Computed values

intermetallic Li2CdPb (#216) (geometry optimized at the r²SCAN level) was studied in r²SCAN+SOC (remark: the lattice has imaginary phonons at 295 K in one or more functionals), where its ballistic conductance per area (across the (001) plane) equals 0.118 ×10¹⁵ S/m², its ballistic conductance per area (across the (110) plane) equals 0.121 ×10¹⁵ S/m² and its ballistic conductance per area (across the (111) plane) equals 0.122 ×10¹⁵ S/m².
Bi3Se4 (bismuth selenide) (#166) (geometry optimized at the r²SCAN level) was studied in r²SCAN+SOC (remark: without dispersion, so weakly bound layers or chains may lie too far apart), where its ballistic conductance per area (across the (0001) plane) equals 0.115 ×10¹⁵ S/m², its ballistic conductance per area (across the (10-10) plane) equals 0.221 ×10¹⁵ S/m², its ballistic conductance per area (across the (11-20) plane) equals 0.225 ×10¹⁵ S/m² and its ballistic conductance per area (across the (10-11) plane) equals 0.220 ×10¹⁵ S/m².
Within LAK, NaSn2As2 (sodium tin arsenide) (#166) (geometry optimized at the r²SCAN level) (remark: without dispersion, so weakly bound layers or chains may lie too far apart) is found to have a ballistic conductance per area (across the (0001) plane) of 0.146 ×10¹⁵ S/m², a ballistic conductance per area (across the (10-10) plane) of 0.225 ×10¹⁵ S/m², a ballistic conductance per area (across the (11-20) plane) of 0.229 ×10¹⁵ S/m² and a ballistic conductance per area (across the (10-11) plane) of 0.221 ×10¹⁵ S/m².
Within PBEsol, Hf3Sb (hafnium antimonide) (#82) (geometry optimized at the r²SCAN level) is found to have a ballistic conductance per area (across the (001) plane) of 0.199 ×10¹⁵ S/m², a ballistic conductance per area (across the (100) plane) of 0.149 ×10¹⁵ S/m², a ballistic conductance per area (across the (110) plane) of 0.151 ×10¹⁵ S/m², a ballistic conductance per area (across the (101) plane) of 0.192 ×10¹⁵ S/m² and a ballistic conductance per area (across the (111) plane) of 0.187 ×10¹⁵ S/m².
Within LAK, MgCu2-type YPt2 (geometry optimized at the r²SCAN level) is found to have a ballistic conductance per area (across the (001) plane) of 0.408 ×10¹⁵ S/m², a ballistic conductance per area (across the (110) plane) of 0.429 ×10¹⁵ S/m² and a ballistic conductance per area (across the (111) plane) of 0.439 ×10¹⁵ S/m².
C36 NbZn2 (P63/mmc) (r2SCAN structure) was studied in LAK, where its ballistic conductance per area (across the (0001) plane) equals 0.268 ×10¹⁵ S/m², its ballistic conductance per area (across the (10-10) plane) equals 0.245 ×10¹⁵ S/m², its ballistic conductance per area (across the (11-20) plane) equals 0.249 ×10¹⁵ S/m² and its ballistic conductance per area (across the (10-11) plane) equals 0.246 ×10¹⁵ S/m².
D022 Al3V (#139) (D0₂₂ phase) was studied in RPBE (remark: not checked against measurements), where its ballistic conductance per area (across the (001) plane) equals 0.115 ×10¹⁵ S/m², its ballistic conductance per area (across the (100) plane) equals 0.0861 ×10¹⁵ S/m², its ballistic conductance per area (across the (110) plane) equals 0.0828 ×10¹⁵ S/m², its ballistic conductance per area (across the (101) plane) equals 0.0949 ×10¹⁵ S/m², its ballistic conductance per area (across the (111) plane) equals 0.0891 ×10¹⁵ S/m² and its ballistic conductance per area (mean over all planes) equals 0.0985 ×10¹⁵ S/m².
CaAuSn (Imm2) (r2SCAN structure, axes a < b < c) was studied in r2SCAN, where its ballistic conductance per area (across the (001) plane) equals 0.212 ×10¹⁵ S/m², its ballistic conductance per area (across the (100) plane) equals 0.247 ×10¹⁵ S/m², its ballistic conductance per area (across the (010) plane) equals 0.358 ×10¹⁵ S/m², its ballistic conductance per area (across the (110) plane) equals 0.294 ×10¹⁵ S/m², its ballistic conductance per area (across the (101) plane) equals 0.235 ×10¹⁵ S/m² and its ballistic conductance per area (across the (011) plane) equals 0.320 ×10¹⁵ S/m².
β-MoB was studied in r2SCAN (remark: not checked against measurements), where its ballistic conductance per area (across the (001) plane) equals 1.23 ×10¹⁵ S/m², its ballistic conductance per area (across the (100) plane) equals 0.906 ×10¹⁵ S/m², its ballistic conductance per area (across the (010) plane) equals 0.975 ×10¹⁵ S/m², its ballistic conductance per area (across the (110) plane) equals 0.925 ×10¹⁵ S/m², its ballistic conductance per area (across the (101) plane) equals 1.05 ×10¹⁵ S/m² and its ballistic conductance per area (across the (011) plane) equals 1.19 ×10¹⁵ S/m².
Within RPBE, NbRh (Pmma) (remark: not checked against measurements; the lattice has imaginary phonons at 295 K in one or more functionals) is found to have a ballistic conductance per area (across the (001) plane) of 0.885 ×10¹⁵ S/m², a ballistic conductance per area (across the (100) plane) of 0.700 ×10¹⁵ S/m², a ballistic conductance per area (across the (010) plane) of 0.959 ×10¹⁵ S/m², a ballistic conductance per area (across the (110) plane) of 0.966 ×10¹⁵ S/m², a ballistic conductance per area (across the (101) plane) of 0.878 ×10¹⁵ S/m² and a ballistic conductance per area (across the (011) plane) of 1.02 ×10¹⁵ S/m².
Y5Ge3 (yttrium germanide) (#193) (geometry optimized at the r²SCAN level) was studied in HSE06, where its ballistic conductance per area (across the (0001) plane) equals 0.200 ×10¹⁵ S/m², its ballistic conductance per area (across the (10-10) plane) equals 0.149 ×10¹⁵ S/m², its ballistic conductance per area (across the (11-20) plane) equals 0.149 ×10¹⁵ S/m² and its ballistic conductance per area (across the (10-11) plane) equals 0.188 ×10¹⁵ S/m².
Within r2SCAN, LuGe2 (Cmcm) (remark: not checked against measurements) is found to have a ballistic conductance per area (across the (001) plane) of 0.718 ×10¹⁵ S/m², a ballistic conductance per area (across the (100) plane) of 0.612 ×10¹⁵ S/m², a ballistic conductance per area (across the (010) plane) of 0.389 ×10¹⁵ S/m², a ballistic conductance per area (across the (110) plane) of 0.604 ×10¹⁵ S/m², a ballistic conductance per area (across the (101) plane) of 0.641 ×10¹⁵ S/m² and a ballistic conductance per area (across the (011) plane) of 0.708 ×10¹⁵ S/m².
intermetallic Ca2MgPt2 (#71) (r²SCAN geometry, a < b < c setting) was studied in HSE06, where its ballistic conductance per area (across the (001) plane) equals 0.399 ×10¹⁵ S/m², its ballistic conductance per area (across the (100) plane) equals 0.518 ×10¹⁵ S/m², its ballistic conductance per area (across the (010) plane) equals 0.540 ×10¹⁵ S/m², its ballistic conductance per area (across the (110) plane) equals 0.537 ×10¹⁵ S/m², its ballistic conductance per area (across the (101) plane) equals 0.524 ×10¹⁵ S/m² and its ballistic conductance per area (across the (011) plane) equals 0.517 ×10¹⁵ S/m².
Within r2SCAN, AlB2-type BaGa2 (P6/mmm) (r2SCAN structure) is found to have a ballistic conductance per area (across the (0001) plane) of 0.134 ×10¹⁵ S/m², a ballistic conductance per area (across the (10-10) plane) of 0.334 ×10¹⁵ S/m², a ballistic conductance per area (across the (11-20) plane) of 0.331 ×10¹⁵ S/m² and a ballistic conductance per area (across the (10-11) plane) of 0.290 ×10¹⁵ S/m².
MnP-type WP (r2SCAN-relaxed structure, b < a < c) was studied in HSE06, where its ballistic conductance per area (across the (111) plane) equals 0.418 ×10¹⁵ S/m².
Within r²SCAN+SOC, Mo2BC (Cmcm) (r2SCAN structure, axes c < a < b) (remark: the lattice has imaginary phonons at 295 K in one or more functionals) is found to have a ballistic conductance per area (across the (001) plane) of 0.765 ×10¹⁵ S/m², a ballistic conductance per area (across the (100) plane) of 0.783 ×10¹⁵ S/m², a ballistic conductance per area (across the (010) plane) of 0.399 ×10¹⁵ S/m², a ballistic conductance per area (across the (110) plane) of 0.776 ×10¹⁵ S/m², a ballistic conductance per area (across the (101) plane) of 0.757 ×10¹⁵ S/m² and a ballistic conductance per area (across the (011) plane) of 0.757 ×10¹⁵ S/m².
NiP (Pbca) (r2SCAN structure, axes a < c < b) was studied in LAK, where its ballistic conductance per area (across the (001) plane) equals 0.239 ×10¹⁵ S/m², its ballistic conductance per area (across the (100) plane) equals 0.245 ×10¹⁵ S/m², its ballistic conductance per area (across the (010) plane) equals 0.275 ×10¹⁵ S/m², its ballistic conductance per area (across the (110) plane) equals 0.257 ×10¹⁵ S/m², its ballistic conductance per area (across the (101) plane) equals 0.249 ×10¹⁵ S/m² and its ballistic conductance per area (across the (011) plane) equals 0.256 ×10¹⁵ S/m².
Within HSE06, intermetallic YCoGa5 (#123) (geometry optimized at the r²SCAN level) is found to have a ballistic conductance per area (across the (001) plane) of 0.318 ×10¹⁵ S/m², a ballistic conductance per area (across the (100) plane) of 0.482 ×10¹⁵ S/m², a ballistic conductance per area (across the (110) plane) of 0.515 ×10¹⁵ S/m², a ballistic conductance per area (across the (101) plane) of 0.454 ×10¹⁵ S/m² and a ballistic conductance per area (across the (111) plane) of 0.489 ×10¹⁵ S/m².
Within PBEsol, NiAs-type ScTe (#194) (geometry optimized at the r²SCAN level) (remark: without dispersion, so weakly bound layers or chains may lie too far apart) is found to have a ballistic conductance per area (across the (0001) plane) of 0.489 ×10¹⁵ S/m², a ballistic conductance per area (across the (10-10) plane) of 0.313 ×10¹⁵ S/m², a ballistic conductance per area (across the (11-20) plane) of 0.328 ×10¹⁵ S/m² and a ballistic conductance per area (across the (10-11) plane) of 0.377 ×10¹⁵ S/m².
NiPdTe (nickel palladium telluride) (#62) (r2SCAN-optimized geometry with lattice parameters b < c < a) was studied in PBEsol, where its ballistic conductance per area (across the (111) plane) equals 0.500 ×10¹⁵ S/m².
Within LAK, Y2B3C2 (Cmmm) (r2SCAN structure, axes a < c < b) is found to have a ballistic conductance per area (across the (111) plane) of 0.485 ×10¹⁵ S/m².
Within PBEsol, intermetallic LuNiAl (#189) (geometry optimized at the r²SCAN level) is found to have a ballistic conductance per area (across the (0001) plane) of 0.791 ×10¹⁵ S/m², a ballistic conductance per area (across the (10-10) plane) of 0.431 ×10¹⁵ S/m², a ballistic conductance per area (across the (11-20) plane) of 0.438 ×10¹⁵ S/m² and a ballistic conductance per area (across the (10-11) plane) of 0.762 ×10¹⁵ S/m².
Within PBEsol, CaAuIn (Pnma) (r2SCAN structure, axes b < a < c) is found to have a ballistic conductance per area (across the (111) plane) of 0.390 ×10¹⁵ S/m².
Within LAK, PtSn4 (Ccce) (r2SCAN structure, axes c < a < b) is found to have a ballistic conductance per area (across the (111) plane) of 0.262 ×10¹⁵ S/m².
Within r2SCAN, intermetallic LaRhIn (#189) (geometry optimized at the r²SCAN level) is found to have a ballistic conductance per area (across the (0001) plane) of 0.506 ×10¹⁵ S/m², a ballistic conductance per area (across the (10-10) plane) of 0.348 ×10¹⁵ S/m², a ballistic conductance per area (across the (11-20) plane) of 0.353 ×10¹⁵ S/m² and a ballistic conductance per area (across the (10-11) plane) of 0.495 ×10¹⁵ S/m².
Within r2SCAN, Zr3Al4C6 (zirconium aluminum carbide) (#166) (geometry optimized at the r²SCAN level) is found to have a ballistic conductance per area (across the (0001) plane) of 0.0733 ×10¹⁵ S/m², a ballistic conductance per area (across the (10-10) plane) of 0.243 ×10¹⁵ S/m², a ballistic conductance per area (across the (11-20) plane) of 0.248 ×10¹⁵ S/m² and a ballistic conductance per area (across the (10-11) plane) of 0.243 ×10¹⁵ S/m².
intermetallic LaNiSn (#62) (r2SCAN-optimized geometry with lattice parameters b < c < a) was studied in HSE06, where its ballistic conductance per area (across the (001) plane) equals 0.250 ×10¹⁵ S/m², its ballistic conductance per area (across the (100) plane) equals 0.357 ×10¹⁵ S/m², its ballistic conductance per area (across the (010) plane) equals 0.362 ×10¹⁵ S/m², its ballistic conductance per area (across the (110) plane) equals 0.349 ×10¹⁵ S/m², its ballistic conductance per area (across the (101) plane) equals 0.318 ×10¹⁵ S/m² and its ballistic conductance per area (across the (011) plane) equals 0.329 ×10¹⁵ S/m².
C49 HfSi2 (#63) was studied in TASK (remark: not checked against measurements), where its ballistic conductance per area (across the (001) plane) equals 0.398 ×10¹⁵ S/m², its ballistic conductance per area (across the (100) plane) equals 0.339 ×10¹⁵ S/m², its ballistic conductance per area (across the (010) plane) equals 0.208 ×10¹⁵ S/m², its ballistic conductance per area (across the (110) plane) equals 0.334 ×10¹⁵ S/m², its ballistic conductance per area (across the (101) plane) equals 0.368 ×10¹⁵ S/m² and its ballistic conductance per area (across the (011) plane) equals 0.391 ×10¹⁵ S/m².
BaRu2Ge2 (barium ruthenium germanide) (#70) (r²SCAN geometry, a < b < c setting) was studied in HSE06, where its ballistic conductance per area (across the (111) plane) equals 0.0826 ×10¹⁵ S/m².
α-ZrPt (r²SCAN meta-GGA geometry, axes labelled b, c, a from longest to shortest) was studied in r2SCAN (remark: the lattice has imaginary phonons at 295 K in one or more functionals), where its ballistic conductance per area (across the (001) plane) equals 0.354 ×10¹⁵ S/m², its ballistic conductance per area (across the (100) plane) equals 0.503 ×10¹⁵ S/m², its ballistic conductance per area (across the (010) plane) equals 0.368 ×10¹⁵ S/m², its ballistic conductance per area (across the (110) plane) equals 0.494 ×10¹⁵ S/m², its ballistic conductance per area (across the (101) plane) equals 0.480 ×10¹⁵ S/m² and its ballistic conductance per area (across the (011) plane) equals 0.349 ×10¹⁵ S/m².
intermetallic YRh3 (#194) (geometry optimized at the r²SCAN level) was studied in HSE06, where its ballistic conductance per area (across the (0001) plane) equals 0.473 ×10¹⁵ S/m², its ballistic conductance per area (across the (10-10) plane) equals 0.592 ×10¹⁵ S/m², its ballistic conductance per area (across the (11-20) plane) equals 0.618 ×10¹⁵ S/m² and its ballistic conductance per area (across the (10-11) plane) equals 0.595 ×10¹⁵ S/m².
Within HSE06, intermetallic Li2AgSn (#225) (geometry optimized at the r²SCAN level) (remark: the lattice has imaginary phonons at 295 K in one or more functionals) is found to have a ballistic conductance per area (across the (001) plane) of 0.671 ×10¹⁵ S/m², a ballistic conductance per area (across the (110) plane) of 0.703 ×10¹⁵ S/m² and a ballistic conductance per area (across the (111) plane) of 0.713 ×10¹⁵ S/m².